According to HSE06, Bi₂Mn₂Ca in P-3m1 (remark: not the ground state) has a total magnetic moment per atom of 1.97 μ_B/atom.
According to PBEsol+SOC, Li3NpS4 in Fmmm has a total magnetic moment per atom of 0.22 μ_B/atom.
At the GAM level, Ba2PdNiSb2 in P-6m2 shows a total magnetic moment per atom of 0.07 μ_B/atom.
According to MVS, Pb2VO4 in I4/mmm has a total magnetic moment per atom of 0.14 μ_B/atom.
At the r2SCAN level, Co₆MoNb in P4/mmm shows a total magnetic moment per atom of 0.67 μ_B/atom.
At the TM level, Fe2Co in P-3m1 (+2.4% biaxial strain in the (0001) plane, other dimensions held) shows a total magnetic moment per atom of 2.34 μ_B/atom.
According to HSE06, VNiO₄ in P2/c has a total magnetic moment per atom of 0.17 μ_B/atom.
At the r2SCAN level, PbMn₇ in Fm-3m (on the lattice of Mn7Ge) (remark: doubtful) shows a total magnetic moment per atom of 3.21 μ_B/atom.